Computed values

Si–N bond-breaking reaction in the etching of SiCN by aqueous OH⁻ with N(CH3)4⁺, modeled by the Si(CH3)2(NH2)-NHSiH3 cluster, reactants plus 3 explicit H2O, preformed etchant complex conc. 1 M, associative mechanism | LC-ωPBE-D3(BJ)/SMD//B3LYP-D4 (remark: this method missed its lab check) | Gibbs free energy of association of the separated reactants into the reactant complex at 25 °C: 19.4 kJ/mol | Gibbs free energy of the first transition state (Si-O bond formation) relative to the separated reactants at 25 °C: 69.4 kJ/mol | ΔG(separated reactants → intermediate adduct) at 25 °C: 65.4 kJ/mol | ΔG‡ of the second TS (Si–N scission with H transfer, 25 °C) measured from the separated reactants: 84.2 kJ/mol | ΔG_PC relative to isolated reactants (T = 25 °C): -20.2 kJ/mol
Si–N bond cleavage in SiF3-NHSi(CH3)3 (a cluster model of SiCN) by OH⁻ in aqueous solution, 1 M etchant, 3 more waters treated explicitly, associative channel | r2SCAN-D4/SMD//B3LYP-D4 (remark: this method missed its lab check) | Gibbs free energy of association of the separated reactants into the reactant complex at 25 °C: 26.0 kJ/mol | relative Gibbs energy of TS1 (Si-O bond forming and H transfer, 25 °C, separated reactants taken as zero): 28.8 kJ/mol | ΔG(INT1, adduct) at 25 °C relative to separated reactants: -60.2 kJ/mol | relative free energy of the second transition structure (H transfer) at 25 °C, with the sum of the isolated reactants set to zero: -20.6 kJ/mol | G(INT2, adduct) − G(separated reactants) at 25 °C: -26.7 kJ/mol | Int3 adduct free energy vs. free reactants (25 °C): -40.0 kJ/mol
breaking of the silicon-silicon bond in Si(SiH3)2(OH)-SiH3 (a molecular model of silicon) by the OH⁻ ion in water, 1 M etchant, 6 more waters treated explicitly, associative channel | PBE0-D3(BJ)/SMD//B3LYP-D4 (remark: this method missed its lab check) | Gibbs free energy of association of the separated reactants into the reactant complex at 25 °C: -23.1 kJ/mol | relative Gibbs energy of TS1 (Si-O bond forming and H transfer, 25 °C, separated reactants taken as zero): 30.3 kJ/mol | ΔG(INT1, adduct) at 25 °C relative to separated reactants: 14.7 kJ/mol | ΔG(TS2, Si–Si cleavage) vs. separated reactants at 25 °C: 33.3 kJ/mol | ΔG(IM2) relative to isolated reactants (bond cleaved, new group on central atom, T = 25 °C): 8.5 kJ/mol | relative Gibbs energy of the third transition state (hydrogen transfer, 25 °C, separated reactants = 0): 6.9 kJ/mol
Ga–N bond cleavage in Ga(OH)F(H2O)-NHGa(OH)2(H2O) (a cluster model of GaN) by HF2⁻ in aqueous solution, 3 additional explicit water molecules, 1 M etchant, pathway in which the metal first binds the incoming group | PBE0-D3(BJ)/SMD//B3LYP-D4 (remark: this method missed its lab check; includes the metal's uptake of water; the metal may hold too few waters; forms with a further bridge, which can be much lower, were left out) | Gibbs free energy of association of the separated reactants into the reactant complex at 25 °C: -0.9 kJ/mol | Gibbs free energy of the first transition state (Ga-F bond formation) relative to the separated reactants at 25 °C: 11.4 kJ/mol | free energy of intermediate 1 (bond not yet cleaved, new ligand other than water bound to the metal) at 25 °C with respect to the separated reactants: -15.3 kJ/mol | free energy of the second transition state (formation of the Ga–F bond) relative to the isolated reactants at 25 °C: 4.7 kJ/mol | Gibbs free energy change at 25 °C from the separated reactants to the second intermediate, with the bond intact and a new non-water ligand on the metal center: -20.1 kJ/mol | Gibbs free energy of TS3 (Ga-N bond cleavage and H transfer) relative to the separated reactants at 25 °C: 42.3 kJ/mol
reaction of Si(OH)3-OH with OH⁻ in water that cleaves its Si-O bond, 1 M etchant, 2 more waters treated explicitly, associative channel | PBE0-D3(BJ)/SMD//B3LYP-D4 (remark: this method missed its lab check) | Gibbs free energy of association of the separated reactants into the reactant complex at 25 °C: -18.1 kJ/mol | Gibbs free energy of the first transition state (Si-O bond formation) relative to the separated reactants at 25 °C: 31.6 kJ/mol | ΔG(separated reactants → intermediate adduct) at 25 °C: 8.1 kJ/mol | ΔG_TS2 relative to the free reactants (Si-O breaking, T = 25 °C): 32.7 kJ/mol | ΔG_PC relative to isolated reactants (T = 25 °C): -23.8 kJ/mol
breaking of the silicon-silicon bond in Si(SiH3)F2-SiH3 (a molecular model of silicon) by the HF2⁻ ion in water, 1 M etchant, 6 more waters treated explicitly, associative channel | ωB97M-V/SMD//B3LYP-D4 (remark: this method missed its lab check) | Gibbs free energy of association of the separated reactants into the reactant complex at 25 °C: 16.8 kJ/mol | Gibbs free energy of the first transition state (Si-F bond formation) relative to the separated reactants at 25 °C: 26.2 kJ/mol | ΔG(INT1, adduct) at 25 °C relative to separated reactants: 2.1 kJ/mol | ΔG(TS2, Si–F formation + H transfer) vs. separated reactants at 25 °C: 33.2 kJ/mol | G(INT2, adduct) − G(separated reactants) at 25 °C: 8.9 kJ/mol | relative Gibbs energy of IM3 at 25 °C (bond broken, new group bound to the center, separated reactants = 0): 26.2 kJ/mol
acidic H3O⁺-promoted hydrolysis of GeH(OH)2-GeH3 in water breaking the Ge-Ge bond (cluster model of Ge), microsolvated by 3 additional H2O, c(etchant) = 1 mol/L, direct path without an adduct | PBE0-D3(BJ)/SMD//B3LYP-D4 (remark: this method missed its lab check; probably too high, as the hydronium must stay beside the bond) | Gibbs free energy of association of the separated reactants into the reactant complex at 25 °C: 20.2 kJ/mol | free energy of the first transition state (Ge–O bond formation, Ge–Ge bond breaking and hydrogen transfer) with respect to the isolated reactants at 25 °C: 187.5 kJ/mol | ΔG of the intermediate vs. separated reactants (bond broken, new group bound to the center, 25 °C): 168.9 kJ/mol | ΔG_PC relative to isolated reactants (T = 25 °C): 29.6 kJ/mol
the aqueous cleavage of the Ge-O bond of Ge(OH)3-OSiH3 (a cluster model of SiGe's oxide) by water, 4 further explicit waters, in pure water, associative path | r2SCAN-D4/SMD//B3LYP-D4 (remark: this method missed its lab check) | Gibbs free energy of association of the separated reactants into the reactant complex at 25 °C: 8.1 kJ/mol | ΔG(INT1, adduct) at 25 °C relative to separated reactants: 22.7 kJ/mol | G(INT2, adduct) − G(separated reactants) at 25 °C: 32.6 kJ/mol | Int3 adduct free energy vs. free reactants (25 °C): 35.7 kJ/mol | ΔG_PC relative to isolated reactants (T = 25 °C): 16.8 kJ/mol
Si–Ge bond cleavage in SiH2(GeH3)-GeH3 (a cluster model of SiGe) by OH⁻ in aqueous solution, 1 M etchant, 2 more waters treated explicitly, associative channel | ωB97M-V/C-PCM//B3LYP-D4 (remark: this method missed its lab check) | Gibbs free energy of association of the separated reactants into the reactant complex at 25 °C: 34.9 kJ/mol | Gibbs free energy of the first transition state (Si-O bond formation) relative to the separated reactants at 25 °C: 30.2 kJ/mol | ΔG(INT1, adduct) at 25 °C relative to separated reactants: -5.4 kJ/mol | ΔG_TS2 relative to the free reactants (Si-Ge breaking, T = 25 °C): 18.0 kJ/mol | ΔG(IM2) relative to isolated reactants (bond cleaved, new group on central atom, T = 25 °C): -17.0 kJ/mol | relative Gibbs energy of the third transition state (hydrogen transfer, 25 °C, separated reactants = 0): -4.8 kJ/mol
SiH(SiH3)(OH)-H + HO2⁻ reaction (aqueous Si-H oxidation, cluster model of Si), 1 M etchant, +3 explicit H2O, multi-step oxidation | ωB97M-V/SMD//B3LYP-D4 (remark: this method missed its lab check) | Gibbs free energy of association of the separated reactants into the reactant complex at 25 °C: -8.1 kJ/mol | Gibbs free energy of the first transition state (Si-O bond formation) relative to the separated reactants at 25 °C: 16.6 kJ/mol | ΔG(separated reactants → intermediate adduct) at 25 °C: -6.1 kJ/mol | ΔG_PC relative to isolated reactants (T = 25 °C): -441.3 kJ/mol
aqueous-phase Ge–O bond scission by HF + H3O⁺ in the GeO2 model cluster GeCl(OH)2-OGeH3, reactants plus 3 explicit H2O, preformed etchant complex conc. 1 M, associative mechanism | ωB97M-V/SMD//B3LYP-D4 (remark: this method missed its lab check) | Gibbs free energy of association of the separated reactants into the reactant complex at 25 °C: 19.3 kJ/mol
Ge-Si bond oxidation in SiGe (modeled as a Ge(SiH3)(OH)F-SiH3 cluster) by peracetic acid (PAA) in aqueous solution, 1 M etchant, +3 explicit H2O, multi-step oxidation | PBE0-D3(BJ)/SMD//B3LYP-D4 (remark: this method missed its lab check) | Gibbs free energy of association of the separated reactants into the reactant complex at 25 °C: 13.9 kJ/mol | ΔG(separated reactants → TS1) for Si-O formation with 3 H transfers at 25 °C: 60.6 kJ/mol | Gibbs energy change on forming the intermediate (bond not yet broken) from the isolated reactants at 25 °C: 47.6 kJ/mol | Gibbs energy of the second transition state relative to the separated reactants (Ge-O forms, Ge-Si breaks, O-O breaks and 2 H transfers, 25 °C): 64.9 kJ/mol | ΔG_PC relative to isolated reactants (T = 25 °C): -426.1 kJ/mol
the aqueous cleavage of the Zn-S bond of Zn(OH)(H2O)2-SH (a cluster model of ZnS) by HF, 3 further explicit waters, etchant at 1 mol/L, a path on which the metal first binds the new group | PBE0-D3(BJ)/SMD//B3LYP-D4 (remark: this method missed its lab check; includes the metal's uptake of water; the metal may hold too few waters) | Gibbs free energy of association of the separated reactants into the reactant complex at 25 °C: -41.5 kJ/mol | Gibbs free energy of the first transition state (Zn-F bond formation) relative to the separated reactants at 25 °C: -4.0 kJ/mol | free energy at 25 °C of the intermediate with the bond unbroken and a new non-aqua ligand on the metal centre, relative to the isolated reactants: -43.4 kJ/mol | ΔG_TS2 relative to the free reactants (Zn-S breaking, T = 25 °C): 29.4 kJ/mol | ΔG_PC relative to isolated reactants (T = 25 °C): 16.5 kJ/mol
the aqueous cleavage of the Si-O bond of SiF3-OSi(OSiH3)3 (a cluster model of SiO2) by water (helped by H3PO4), 3 further explicit waters, etchant at 1 mol/L, associative path | LC-ωPBE-D3(BJ)/SMD//B3LYP-D4 (remark: this method missed its lab check) | Gibbs free energy of association of the separated reactants into the reactant complex at 25 °C: 18.7 kJ/mol | ΔG(INT1, adduct) at 25 °C relative to separated reactants: 1.6 kJ/mol | relative free energy of the second transition structure (H transfer) at 25 °C, with the sum of the isolated reactants set to zero: 9.8 kJ/mol | G(INT2, adduct) − G(separated reactants) at 25 °C: -3.8 kJ/mol | ΔG‡ of TS4 (Si–O bond scission) measured from the separated reactants at 25 °C: 30.0 kJ/mol | ΔG_PC relative to isolated reactants (T = 25 °C): 30.2 kJ/mol
Ge–O bond cleavage in Ge(OH)3-OGe(OH)3 (a cluster model of GeO2) by OH⁻ in aqueous solution, 1 M etchant, 6 more waters treated explicitly, associative channel | r2SCAN-D4/SMD//B3LYP-D4 (remark: this method missed its lab check) | Gibbs free energy of association of the separated reactants into the reactant complex at 25 °C: -30.3 kJ/mol | relative Gibbs energy of TS1 (Ge-O bond forming and H transfer, 25 °C, separated reactants taken as zero): -28.0 kJ/mol | ΔG(separated reactants → intermediate adduct) at 25 °C: -37.7 kJ/mol | ΔG_TS2 relative to the free reactants (Ge-O breaking, T = 25 °C): -14.8 kJ/mol | ΔG_PC relative to isolated reactants (T = 25 °C): -32.6 kJ/mol
the aqueous cleavage of the Si-O bond of Si-OH at a corner of the cage Si4O6, whose other corners bear H (a cluster model of SiO2) by OH⁻, 3 further explicit waters, etchant at 1 mol/L, associative path | ωB97M-V/SMD//B3LYP-D4 (remark: this method missed its lab check) | Gibbs free energy of association of the separated reactants into the reactant complex at 25 °C: -35.5 kJ/mol | ΔG(separated reactants → TS1) for Si-O formation with 2 H transfers at 25 °C: 28.6 kJ/mol | ΔG(INT1, adduct) at 25 °C relative to separated reactants: -28.4 kJ/mol | ΔG‡ of TS2 measured from the separated reactants at 25 °C (Si–O formation with 2 H transfers): 23.7 kJ/mol | G(INT2, adduct) − G(separated reactants) at 25 °C: -11.6 kJ/mol | free energy at 25 °C of the third activated complex (cleavage of the Si-O bond) with the separated reactants taken as zero: -10.1 kJ/mol
Si–O bond cleavage by HF in the low-k organosilicate cluster model Si(CH3)(OH)2-OSiH3 in aqueous solution, 1 M etchant, 2 more waters treated explicitly, associative channel | DLPNO-CCSD(T)/CBS//B3LYP-D4 plus ωB97M-V/SMD solvation (remark: this method missed its lab check) | Gibbs free energy of association of the separated reactants into the reactant complex at 25 °C: 25.8 kJ/mol | ΔG(separated reactants → TS1) for Si-F formation with 2 H transfers at 25 °C: 79.6 kJ/mol | ΔG(INT1, adduct) at 25 °C relative to separated reactants: 75.3 kJ/mol | ΔG(TS2, 2 H transfers) vs. separated reactants at 25 °C: 78.0 kJ/mol | G(INT2, adduct) − G(separated reactants) at 25 °C: 49.9 kJ/mol | ΔG_PC relative to isolated reactants (T = 25 °C): 12.0 kJ/mol
H2O2(aq) oxidation of the Si–C bond of the SiC or SiCO cluster model Si(OH)F2–CH2SiH3, 1 M etchant, +3 explicit H2O, multi-step oxidation | LC-ωPBE-D3(BJ)/SMD//B3LYP-D4 (remark: this method missed its lab check) | Gibbs free energy of association of the separated reactants into the reactant complex at 25 °C: 23.5 kJ/mol | ΔG(separated reactants → intermediate adduct) at 25 °C: 62.9 kJ/mol | relative free energy of the second TS (reference: separated reactants), C–O bond forming as the Si–C and O–O bonds break, with transfer of H, 25 °C: 159.0 kJ/mol | ΔG_PC relative to isolated reactants (T = 25 °C): -292.9 kJ/mol
aqueous cleavage of the Si-O bond of Si(OH)3-OGe(OH)3 (a cluster model of SiGe's oxide) by two HF, reactants plus 3 explicit H2O, preformed etchant complex conc. 1 M, associative mechanism | ωB97M-V/C-PCM//B3LYP-D4 (remark: this method missed its lab check) | Gibbs free energy of association of the separated reactants into the reactant complex at 25 °C: 37.6 kJ/mol | Gibbs free energy of the first transition state (Si-F bond formation) relative to the separated reactants at 25 °C: 57.8 kJ/mol | ΔG(separated reactants → intermediate adduct) at 25 °C: 35.5 kJ/mol | ΔG‡ of the second TS (Si–O scission with H transfer, 25 °C) measured from the separated reactants: 39.4 kJ/mol | ΔG_PC relative to isolated reactants (T = 25 °C): 3.8 kJ/mol
aqueous cleavage of the Si-Si bond of SiF3-SiH2PH2 (a cluster model of phosphorus-doped silicon) by water, microsolvated by 3 additional waters, in pure water, associative channel | LC-ωPBE-D3(BJ)/SMD//B3LYP-D4 (remark: this method missed its lab check) | Gibbs free energy of association of the separated reactants into the reactant complex at 25 °C: 21.9 kJ/mol | relative Gibbs energy of TS1 (Si-O bond forming and H transfer, 25 °C, separated reactants taken as zero): 49.4 kJ/mol | ΔG(separated reactants → intermediate adduct) at 25 °C: 8.0 kJ/mol | Gibbs energy ΔG of the second TS (silicon–silicon bond cleavage and hydrogen transfer) relative to the separate reactants at 25 °C: 103.4 kJ/mol | ΔG_PC relative to isolated reactants (T = 25 °C): -82.3 kJ/mol
the aqueous oxidation of the Si-H bond of SiH2(GeH3)-H (a cluster model of SiGe) by H2O2 with HF, 3 further explicit waters, etchant at 1 mol/L, its parts already together, multistep oxidation | PBE0-D3(BJ)/SMD//B3LYP-D4 (remark: this method missed its lab check) | Gibbs free energy of association of the separated reactants into the reactant complex at 25 °C: 24.4 kJ/mol | ΔG(separated reactants → TS1) for Si-O formation with 4 H transfers at 25 °C: 108.7 kJ/mol | ΔG(separated reactants → intermediate adduct) at 25 °C: 101.2 kJ/mol | Gibbs free energy of TS2 (H–O bond formation, Si–H and O–O bond cleavage) relative to the separated reactants at 25 °C: 125.4 kJ/mol | ΔG_PC relative to isolated reactants (T = 25 °C): -396.5 kJ/mol
Si–Si bond oxidation in SiH(SiH3)F-SiH3 (Si cluster model) by aqueous ClO⁻, 1 M etchant, +3 explicit H2O, multi-step oxidation | ωB97M-V/SMD//B3LYP-D4 (remark: this method missed its lab check) | Gibbs free energy of association of the separated reactants into the reactant complex at 25 °C: 19.4 kJ/mol | ΔG(separated reactants → intermediate adduct) at 25 °C: -5.3 kJ/mol | Gibbs energy of the second transition state relative to the separated reactants (Si-O forms, Si-Si breaks and O-Cl breaks, 25 °C): 33.2 kJ/mol | ΔG_PC relative to isolated reactants (T = 25 °C): -494.4 kJ/mol
Sc(OH)2(H2O)–OSc(OH)2(H2O) + H3O⁺(aq) (Sc–O acid hydrolysis, Sc2O3 cluster model), microsolvated by 3 additional H2O, c(etchant) = 1 mol/L, bond hydrolysis | LC-ωPBE-D3(BJ)/SMD//B3LYP-D4 (remark: this method missed its lab check; includes the metal's uptake of water; the metal may hold too few waters; forms with a further bridge, which can be much lower, were left out) | Gibbs free energy of association of the separated reactants into the reactant complex at 25 °C: -116.8 kJ/mol | transition-state Gibbs energy with respect to the separated reactants (Sc–O scission, 25 °C): -71.4 kJ/mol | ΔG_PC relative to isolated reactants (T = 25 °C): -84.8 kJ/mol
Si–N bond-breaking reaction between NH3 and Si(OH)3-NH2 (silicon nitride in the cluster approximation) under aqueous conditions, 1 M etchant, 3 more waters treated explicitly, associative channel | PBE0-D3(BJ)/SMD//B3LYP-D4 (remark: this method missed its lab check) | Gibbs free energy of association of the separated reactants into the reactant complex at 25 °C: 7.2 kJ/mol | Gibbs free energy of the first transition state (Si-N bond formation) relative to the separated reactants at 25 °C: 49.3 kJ/mol | ΔG(separated reactants → intermediate adduct) at 25 °C: 30.2 kJ/mol | ΔG_TS2 relative to the free reactants (Si-N breaking, T = 25 °C): 50.4 kJ/mol | ΔG_PC relative to isolated reactants (T = 25 °C): 1.0 kJ/mol